Calculated properties

Within GGA-PBE, NiPdSi<sub>2</sub> [Pmc2<sub>1</sub>] (-3% (100) biaxial strain) is found to have a density of states within about 0.2 eV of the Fermi level of 0.239 states/eV per atom, an energy relative to the unstrained cell of 14.89 meV/atom and a mean in-plane stress, positive in tension of -5.590 GPa.
Within r²SCAN, ordered PdSn<sub>0.5</sub>Ge<sub>0.5</sub> [Pmn2<sub>1</sub>] ([100] axis strained by -3%, remaining dimensions unchanged) is found to have a density of states within about 0.2 eV of the Fermi level of 0.225 states/eV per atom, an energy relative to the unstrained cell of 8.063 meV/atom and a uniaxial stress, positive in tension of -4.691 GPa.
Within GFN1-xTB (tight binding), Ge<sub>7</sub>C [P3m1] is found to have a density of states within about 0.2 eV of the Fermi level of 0.130 states/eV per atom, an elastic constant C11 of 112.2 GPa, an elastic constant C12 of 98.66 GPa, an elastic constant C13 of 57.65 GPa, an elastic constant C33 of 159.7 GPa and an elastic constant C44 of 24.91 GPa.
Al2MnNi [P4/mmm] (-4.5% biaxial strain in the (100) plane, other dimensions held) was studied in GGA-PBE, where its density of states within about 0.2 eV of the Fermi level equals 0.431 states/eV per atom, its mean Fermi velocity equals 4.514 10⁵ m/s, its spin polarisation near the Fermi level equals -27.02 %, its largest spin moment on one atom equals 1.972 μB, its energy relative to the unstrained cell equals 60.07 meV/atom and its mean in-plane stress, positive in tension equals -18.63 GPa.
Within GGA-PBE, Ni<sub>3</sub>PdSi<sub>4</sub> [Pm] (-3% (001) biaxial strain) is found to have a density of states within about 0.2 eV of the Fermi level of 0.311 states/eV per atom.
Within GGA-PBEsol, Al<sub>4</sub>CuAu [I422] is found to have a density of states within about 0.2 eV of the Fermi level of 0.339 states/eV per atom.
Within r²SCAN, ThRu2Ga2 [I4/mmm] is found to have a density of states within about 0.2 eV of the Fermi level of 0.387 states/eV per atom.
Within GGA-PBE, Al<sub>4</sub>Pt [Ccce] is found to have a density of states within about 0.2 eV of the Fermi level of 0.380 states/eV per atom.
B2 AgMg [Pm-3m] (+3% uniaxial deformation along [110]) was studied in PBE+SOC, where its density of states within about 0.2 eV of the Fermi level equals 0.273 states/eV per atom, its mean Fermi velocity equals 12.59 10⁵ m/s, its energy relative to the unstrained cell equals 5.283 meV/atom and its uniaxial stress, positive in tension equals 2.950 GPa.
TaNbB2 [Amm2] (+2% uniaxial strain along [100]) was studied in GGA-PBE, where its density of states within about 0.2 eV of the Fermi level equals 0.224 states/eV per atom, its energy relative to the unstrained cell equals 6.228 meV/atom and its uniaxial stress, positive in tension equals 8.860 GPa.
ScSr2VO6 [P4/mmm] (at 6 GPa) was studied in GGA-PBE, where its density of states within about 0.2 eV of the Fermi level equals 0.126 states/eV per atom.
Within r²SCAN, NiCu2Al2 [R3m] is found to have a density of states within about 0.2 eV of the Fermi level of 0.454 states/eV per atom.
Within LDA, Sn<sub>2</sub>CuAu [P-3m1] ([1-100] axis strained by +1.5%, remaining dimensions unchanged) (remark: doubtful: the k-mesh, or the interpolation on it, may be too coarse) is found to have a density of states within about 0.2 eV of the Fermi level of 0.346 states/eV per atom and a mean Fermi velocity of 10.84 10⁵ m/s.
Within PW91, Sn<sub>2</sub>Cd<sub>2</sub>Se<sub>3</sub>S [I4/mmm] (at a pressure of 1 GPa) is found to have a density of states within about 0.2 eV of the Fermi level of 0.190 states/eV per atom.
Lu2SbBi [R-3m] (on the lattice of La2SbBi) was studied in GGA-PBE, where its density of states within about 0.2 eV of the Fermi level equals 0.136 states/eV per atom.
Within GGA-PBEsol, Mn<sub>2</sub>Cu<sub>2</sub>AsSb [P4mm] is found to have a density of states within about 0.2 eV of the Fermi level of 0.370 states/eV per atom, a spin polarisation near the Fermi level of -2.52 % and a largest spin moment on one atom of 3.302 μB.
Si5C4Ge [R3m] was studied in LDA, where its density of states within about 0.2 eV of the Fermi level equals 0.195 states/eV per atom.
Within GGA-PBE, rock-salt TiN [Fm-3m] is found to have a density of states within about 0.2 eV of the Fermi level of 0.424 states/eV per atom, a mean Fermi velocity of 7.038 10⁵ m/s, a shear modulus (Hill average) of 186.8 GPa, a Young's modulus (Hill average) of 458.0 GPa, an elastic constant C11 of 579.7 GPa and an elastic constant C12 of 128.2 GPa. Experiment gives it a shear modulus of 192 GPa (cubic), a Young's modulus of 450 GPa (298 K), a C11 of 625 GPa (cubic) and a C12 of 165 GPa (cubic).
Within LAK, ordered Zr<sub>0.5</sub>Ti<sub>0.5</sub>N [P4/mmm] ((001) plane strained biaxially by -2.4%, remaining dimensions unchanged) is found to have a density of states within about 0.2 eV of the Fermi level of 0.403 states/eV per atom, a mean Fermi velocity of 7.482 10⁵ m/s, an energy relative to the unstrained cell of 29.66 meV/atom and a mean in-plane stress, positive in tension of -18.51 GPa.
Within GGA-PBE, Cu<sub>6</sub>PtRh [P-6m2] ((10-10) plane strained biaxially by +2%, remaining dimensions unchanged) is found to have a density of states within about 0.2 eV of the Fermi level of 0.589 states/eV per atom and a mean in-plane stress, positive in tension of 6.145 GPa.
InBSb<sub>2</sub> [Cm] was studied in GGA-PBE, where its density of states within about 0.2 eV of the Fermi level equals 0.446 states/eV per atom.
Within LDA, GaCa<sub>3</sub> [Fm-3m] (at a pressure of 6 GPa) is found to have a density of states within about 0.2 eV of the Fermi level of 0.740 states/eV per atom and a mean Fermi velocity of 3.406 10⁵ m/s.
Within PBE+D3(BJ), GeSSe [P-3m1] is found to have a density of states within about 0.2 eV of the Fermi level of 0.204 states/eV per atom.
AlRuAuNi [Pmmm] (at a pressure of 9 GPa) was studied in PW91, where its density of states within about 0.2 eV of the Fermi level equals 0.831 states/eV per atom and its mean Fermi velocity equals 2.561 10⁵ m/s.
Hf2Zr2CN3 [R3m] (+1% uniaxial strain along [0001]) was studied in GGA-PBEsol, where its density of states within about 0.2 eV of the Fermi level equals 0.280 states/eV per atom, its energy relative to the unstrained cell equals 1.264 meV/atom and its uniaxial stress, positive in tension equals 3.638 GPa.
Within GGA-PBE, PtSeTe [P3m1] (at a pressure of 2 GPa) is found to have a density of states within about 0.2 eV of the Fermi level of 0.333 states/eV per atom and a mean Fermi velocity of 5.317 10⁵ m/s.
YbNi2SiGe [I4mm] (+2.25% shear strain between [100] and [001]) was studied in GGA-PBE (remark: doubtful), where its density of states within about 0.2 eV of the Fermi level equals 0.615 states/eV per atom.
rock-salt CdTe [Fm-3m] was studied in r²SCAN, where its density of states within about 0.2 eV of the Fermi level equals 0.339 states/eV per atom and its mean Fermi velocity equals 5.102 10⁵ m/s.
Within GGA-PBE, AlCr<sub>2</sub>C MAX phase [P6<sub>3</sub>/mmc] is found to have a density of states within about 0.2 eV of the Fermi level of 0.844 states/eV per atom.
Within revPBE, Pb<sub>2</sub>Si<sub>3</sub>C<sub>4</sub>Ge [P3m1] (+1.5% (0001) biaxial strain) is found to have a density of states within about 0.2 eV of the Fermi level of 0.159 states/eV per atom.
Zr<sub>3</sub>PbC<sub>2</sub>Ge<sub>2</sub> [Cmm2] was studied in GGA-PBEsol, where its density of states within about 0.2 eV of the Fermi level equals 0.575 states/eV per atom.
bcc Ta was studied in GGA-PBE, where its density of states within about 0.2 eV of the Fermi level equals 1.346 states/eV per atom and its mean Fermi velocity equals 5.889 10⁵ m/s.